Computed values

Crystal	Symmetry	Case	Theory	Distance from Sr to N (the 3 nearest N) [Å]	Stretching force constant between Sr and N (the 3 nearest N) [eV/Å²]	Distance from Sr to N (the 4th nearest N) [Å]	Stretching force constant between Sr and N (the 4th nearest N) [eV/Å²]
wurtzite GaN	P63mc	Sr on Ga's site, charge -1	r²SCAN	2.32	8.3	2.35	7.4